compound & symmetry & experiment & theory & result \\
\hline
Fe$_{8}$O$_{32}$P$_{7}$V & P1, triclinic & - & r²SCANh & E$_{g}$ (r2SCANh) 3.63 eV; difference between the direct and fundamental band gaps (r2SCANh) 0.02 eV \\
inverse trirutile Cr$_{2}$O$_{6}$W & - & - & r²SCANh & E$_{g}$ (r2SCANh) 2.35 eV; difference between the direct and fundamental band gaps (r2SCANh) 0.24 eV \\
B$_{16}$Ni$_{8}$O$_{48}$Sn$_{7}$Ti & R$\bar{3}$, rhombohedral & - & r²SCANh & E$_{g}$ (r2SCANh) 3.80 eV \\
F$_{2}$Mn$_{3}$O$_{4}$Si & Pnma, orthorhombic & - & r²SCANh & E$_{g}$ (r2SCANh) 3.61 eV; difference between the direct and fundamental band gaps (r2SCANh) 0.00 eV \\
B$_{2}$NiO$_{6}$Sn & R$\bar{3}$, rhombohedral & - & r²SCANh & E$_{g}$ (r2SCANh) 4.75 eV; difference between the direct and fundamental band gaps (r2SCANh) 0.22 eV \\
Ge$_{3}$Ni$_{2}$O$_{8}$ & C2/m, monoclinic & - & r²SCANh & E$_{g}$ (r2SCANh) 3.78 eV; difference between the direct and fundamental band gaps (r2SCANh) 0.00 eV \\
melilite-type Ge$_{2}$MnOS$_{6}$Sr$_{2}$ & - & band gap = 3.2 eV (tetragonal) & r²SCANh & E$_{g}$ (r2SCANh) 3.30 eV; difference between the direct and fundamental band gaps (r2SCANh) 0.00 eV \\
AlCo$_{8}$F$_{4}$O$_{16}$P$_{3}$ & P1, triclinic & - & r²SCANh & E$_{g}$ (r2SCANh) 1.21 eV \\